Simulation summary

GaBAsSb in Pmm2 was studied in PBEsol, where its density of states within about 0.2 eV of the Fermi energy equals 0.063 states/eV per atom, its isotropic shear modulus μ (Hill approximation) equals 50.41 GPa, its Young's modulus E in the Hill approximation equals 125.2 GPa, its Voigt-Reuss-Hill Poisson ratio ν<sub>VRH</sub> equals 0.242, its calculated Vickers hardness (empirical relation) equals 7.611 GPa and its v<sub>L</sub> (polycrystal) equals 5.113 km/s.

Ba<sub>2</sub>CaTaO<sub>6</sub> in C2/m was studied in PBEsol, where its density of states within about 0.2 eV of the Fermi energy equals 0.977 states/eV per atom, its isotropic shear modulus μ (Hill approximation) equals 40.77 GPa, its Young's modulus E in the Hill approximation equals 109.1 GPa, its Voigt-Reuss-Hill Poisson ratio ν<sub>VRH</sub> equals 0.338, its v<sub>L</sub> (polycrystal) equals 5.050 km/s and its transverse acoustic velocity v<sub>T</sub> in polycrystalline form equals 2.498 km/s.

Ti<sub>2</sub>BN in Cmcm ([100]–[010] shear strain: +2.25%) was studied in BLYP, where its density of states within about 0.2 eV of the Fermi energy equals 0.370 states/eV per atom.

Within LDA, MoIr in P4/mmm is found to have a density of states within about 0.2 eV of the Fermi energy of 0.534 states/eV per atom and an average band velocity magnitude at E<sub>F</sub> of 7.191 10⁵ m/s.

C16 Zr2Ni in I4/mcm was studied in PBEsol, where its density of states within about 0.2 eV of the Fermi energy equals 1.036 states/eV per atom.

Ta<sub>5</sub>Cr in C2/m was studied in PBEsol, where its density of states within about 0.2 eV of the Fermi energy equals 1.207 states/eV per atom, its isotropic shear modulus μ (Hill approximation) equals 62.66 GPa, its Young's modulus E in the Hill approximation equals 171.2 GPa, its Voigt-Reuss-Hill Poisson ratio ν<sub>VRH</sub> equals 0.366, its v<sub>L</sub> (polycrystal) equals 4.316 km/s and its transverse acoustic velocity v<sub>T</sub> in polycrystalline form equals 1.983 km/s.

Within LDA, Zr<sub>2</sub>VSi<sub>2</sub> in P4/mbm is found to have a density of states within about 0.2 eV of the Fermi energy of 0.588 states/eV per atom.

Zr<sub>3</sub>Mg in Pmmm was studied in LDA, where its density of states within about 0.2 eV of the Fermi energy equals 1.039 states/eV per atom.

Within rVV10, HfSeTe in P3m1 is found to have a density of states within about 0.2 eV of the Fermi energy of 0.237 states/eV per atom.

Within HSEsol, ZnGe in C2/m is found to have a density of states within about 0.2 eV of the Fermi energy of 0.179 states/eV per atom and an average band velocity magnitude at E<sub>F</sub> of 9.426 10⁵ m/s.

Within HSE06, CaSn<sub>4</sub> in I4/mmm is found to have a density of states within about 0.2 eV of the Fermi energy of 0.450 states/eV per atom.

CaLaPrZn in I4/mmm was studied in HSE06, where its density of states within about 0.2 eV of the Fermi energy equals 0.768 states/eV per atom, its electron spin polarization in an energy window around E<sub>F</sub> equals 6.19 % and its maximum local spin moment equals 2.080 μ_B.